Simulation summary

Calculations on BHS (P6_3mc, No. 186) with HSE06+D3 yield a calculated bandgap of 4.64 eV. With vdW-DF3-opt2, we obtain for Li3Nd2Te12Se2 (P-4m2, No. 115) a volume per atom of 28.9 Å³/atom. Calculations on AgS (F-43m, No. 216) with r2SCAN, from the Fermi surface yield an average Drude plasma frequency of 5.26 eV. Calculations on La2BeO4 (Pnma, No. 62) with r2SCAN yield an ε_inf of 3.73, a frequency of the softest optical mode at the Brillouin-zone center of 65 cm^-1, a maximum phonon frequency ω_max at Γ (with NAC) of 1038 cm^-1 and a mean polar phonon frequency of 202 cm^-1. Calculations on Ir3Bi2S2 (R-3m, No. 166) with r2SCAN yield a formation energy of -0.08 eV/atom. Calculations on sodium cuprate(III) (Cmcm, No. 63) with r2SCAN+U yield a G-modulus of 31 GPa and a modulus of elasticity in tension of 81 GPa. With AMSET (on r2SCAN's bands), we obtain for MgInGaTe2Se2 (P1, No. 1) an electron mobility (μ_e) in the PD of 278.1 cm²/(V s) and a hole mobility in the photodiode of 66.2 cm²/(V s). With r2SCAN+rVV10, we obtain for NaNO (C2/m, No. 12) a volume per atom of 11.3 Å³/atom. Calculations on the (11-1) surface of YOF (P2/c) with r2SCAN yield a surface energy σ of 1.11 J/m2. With r2SCAN, we obtain for ZnAl4P4S (P3m1, No. 156) a volume per atom of 20.4 Å³/atom. With r2SCAN+rVV10, we obtain for the (10-11) surface of Ti3Ru3SiP2 (P-62m) a surface energy σ of 2.62 J/m2. Calculations on Bi2GeS4 (R-3m, No. 166) with HSE06+D3 yield a formation energy of -0.33 eV/atom. Calculations on Ti6PtPb (Pm-3, No. 200) with anisotropic Eliashberg theory in PBEsol yield a T_c (aniso. Eliashberg) of 6.6 K. Calculations on calcite-type chromium borate with r2SCAN+U yield a ρ_calc of 4.24 g/cc and a decomposition energy (negative if stable) of -46 meV/atom. Calculations on InMo3Tc3Se8 (R3) with r2SCAN+rVV10 yield a net magnetization of 0.00 μB/atom. Calculations on aluminum arsenate (I4_1md, No. 109) (temperature: 300) with r2SCAN yield a LTC in the direction of easiest heat flow at 300 K from the phonon Boltzmann equation at the r2SCAN level of 30.52 W/m-K, an isotopically pure average lattice thermal conductivity at 300 K (r2SCAN, BTE) of 26.88 W/m-K, a four-phonon contribution to the total scattering rate of heat-carrying phonons at 300 K (BTE, r2SCAN) of 2.5 %, a phonon mean free path at 50% cumulative lattice thermal conductivity at 300 K (BTE, r2SCAN) of 75.3 nm, a lattice thermal conductivity κ_a at 300 K from r2SCAN BTE calculations of 25.02 W/m-K and a κ_lat,b (300 K, BTE, r2SCAN) of 25.02 W/m-K. Calculations on InSb3S6 (C2/m, No. 12) with r2SCAN+rVV10 yield a net magnetization of 0.00 μB/atom. With r2SCAN, we obtain for Li3Ca4NbSi4 (P-43m) a volume per atom of 23.9 Å³/atom. With r2SCAN+rVV10, we obtain for alpha-nitrogen trifluoride(021) (Pnma, No. 62) a surface energy σ of 0.11 J/m2. With r2SCAN+U, we obtain for CuBeCoO3 (R3m) a formation energy of -1.71 eV/atom. Experiment gives LaIn3S6 (orthorhombic, Pbam) a density of 4.1 g/cm³ (directly measured density). With HSE06, we obtain for LaIn3S6 (P21/m) a calculated lowest direct bandgap of 2.02 eV, a ρ_calc of 4.99 g/cc and a decomposition energy (negative if stable) of 44 meV/atom. Calculations on Ta6O(01-1) (P-1, No. 2) with r2SCAN yield a workfunction of 3.83 eV. Calculations on Cs2(NO3)(N3) (P-42_1m, No. 113) with r2SCAN+rVV10 yield a net magnetization of 0.00 μB/atom. With r2SCAN, we obtain for Os15PdSi16 (R3, No. 146) a ρ_calc of 13.13 g/cc, a decomposition energy (negative if stable) of 38 meV/atom, an atomization energy per atom of 6.63 eV/atom and a DOS at the Fermi level of 0.18 per eV per atom.